First-principles data

orthorhombic BaAcGa3O7 in Cmm2
functional: r2SCAN meta-GGA
ΔHf: -2.68 eV/atom

monoclinic Y3Au4Ge2 in C2/m
functional: r2SCAN meta-GGA
ΔHf: -0.88 eV/atom